DFT-PBEsol run on (001) Fe4Co3 surface (I4/mmm), slab thickness = 9.8 Å finished: net spin moment = 2.4 μ_B/atom
DFT (LDA) run on Nb2Ru, thin (001)-oriented layer, thickness ≈ 10 Å, V substituted for the outermost Nb finished: net spin moment = 0.7 μ_B/atom
BEEF-vdW run on TiMnS4 (P2/m), two-dimensional crystal, thickness 1 layer finished: net spin moment = 0.5 μ_B/atom
DFT-HSE06 run on NaRuBi2O6 (P2_1/c) (remark: not the ground state) finished: net spin moment = 0.3 μ_B/atom
DFT-PBEsol run on HoCu2In (Fm-3m) finished: net spin moment = 0.9 μ_B/atom
DFT-r2SCAN run on (101) YMn2Ga4 surface (I4/mmm), slab thickness = 4.0 Å finished: net spin moment = 1.1 μ_B/atom
DFT-PBEsol run on Ir8Rh2Co (C2/m) finished: net spin moment = 0.1 μ_B/atom
DFT-PBEsol run on KCrSeTe (R3m) finished: net spin moment = 0.8 μ_B/atom
DFT-PBEsol run on cementite (Fe3C) (Pnma) finished: net spin moment = 1.2 μ_B/atom; vs measured: saturation moment per atom 1.2 μB (cementite, 291 K, average per Fe atom at 18 C)
DFT-r2SCAN run on (001) EuNiSi2 surface (Cmcm), slab thickness = 4.0 Å (remark: not the ground state) finished: net spin moment = 1.9 μ_B/atom
PBEsol+U+SOC run on CaFe2Si2 (Fmmm) finished: net spin moment = 0.3 μ_B/atom
DFT (LDA) run on FeN2 (Pnnm) finished: net spin moment = 0.0 μ_B/atom
DFT-r2SCAN run on WCrFeAl (F-43m), (110) surface, 8.3 Å film (remark: doubtful) finished: net spin moment = 0.7 μ_B/atom
DFT-HSE06 run on (100) LaCoBC surface (P4/nmm), slab thickness = 9.3 Å (remark: doubtful: the cells may be in different spin or electronic states, so their differences needn't come from the stated change) finished: net spin moment = 0.3 μ_B/atom
rVV10 run on GeTiSe3 (R-3) finished: net spin moment = 0.1 μ_B/atom
DFT-HSE06 run on (010) monoclinic wolframite-type CuWO4 surface, slab thickness = 16.6 Å (remark: not the ground state; doubtful: two programs disagree under PBEsol) finished: net spin moment = 0.2 μ_B/atom